| crystal | symmetry | case | functional | remark | result |
|---|---|---|---|---|---|
| Y3Ag2Al7 | C2/m | Ga_Al (6-fold site), 1 in 21 | HSE | - | density of states within about 0.4 eV of the Fermi level 0.288 states/eV per atom |
| Sc2PtSn | P2_1/m | - | GGA-PBEsol | - | elastic Debye temperature 286.3 K |
| HfPt2Ni | P4/mmm | - | r²SCAN | - | lattice constant a 3.936 Å; lattice constant c 3.881 Å |
| Li2LaBiSe4 | P2/m | V_La^0, 32-atom cell | HSE | doubtful: the moment doesn't fit the electron count, so bands are partly filled on this k-mesh | calculated widest gap near the Fermi level 1.658 eV; calculated gap between filled and empty levels 0.000 eV; net spin moment of the cell 2.499 μB; largest spin moment on one atom 0.227 μB |
| BaAlP2O8 | P-3m1 | neutral O vacancy (4-fold site), 36-atom cell | r²SCAN | - | density of states within about 0.4 eV of the Fermi level 0.397 states/eV per atom |
| (1 1 0)-oriented NbPdSi surface | Pnma | 4.9 Å film | r2SCAN+rVV10 | - | density of states within about 0.2 eV of the Fermi level 0.641 states/eV per atom |
| rhombohedral perovskite LaCuO3 | - | - | WC | - | density of states within about 0.4 eV of the Fermi level 0.262 states/eV per atom |
| (1 1 0)-oriented Y2PtAg surface | P4/mmm | 7.4 Å film | GGA-PBEsol | - | work function 3.27 eV |